Calculated properties

Compound & Space group & Method & E$_{form}$ [eV per atom] \\
\hline
orthorhombic ordered Ga$_{0.2}$Al$_{0.8}$Sb & Imm2 & r2SCAN & -0.3 \\
hexagonal InGaO3 & P63/mmc & HSE06 & -1.8 \\
tetragonal Al1 In1 Mn1 S4 & I$\bar{4}$ & r²SCAN+rVV10 & -1.0 \\
rhombohedral F3 O4 P1 Sn3 & R3 & HSE06 & -2.1 \\
tetragonal Au2 Ba1 O4 & I4$_{1}$/a & r2SCAN & -1.2 \\
tetragonal Ag1 As1 In2 S2 & I$\bar{4}$m2 & r2SCAN & -0.5 \\
tetragonal Ge1 Mg1 Na2 Te4 & I$\bar{4}$2m & r²SCAN+rVV10 & -0.7 \\
cubic Co2 N1 Nb4 & Fd$\bar{3}$m & r2SCAN & -0.5 \\